Simulation summary

DD-PBE0 on HSE06 geometries predicts that a substitutional O impurity at the P site neighboring a substitutional O impurity at the P site in zinc blende indium phosphide (Q = +1, S = 1/2, point group ~Cs) (remark: this charge is never the stable one) has a sum of In atomic spin populations of 0.45 electrons, a sum of O atomic spin populations of 0.14 electrons and a sum of P atomic spin populations of 0.41 electrons.

DD-PBE0 on HSE06 geometries predicts that a substitutional Ru impurity at the In site in bixbyite indium oxide (charge +1, spin 1, on the In site with 6 O at a mean 2.18 Å, about Ci symmetry) has a sum of In atomic spin populations of 0.04 electrons, a sum of O atomic spin populations of 0.34 electrons and a sum of Ru atomic spin populations of 1.62 electrons.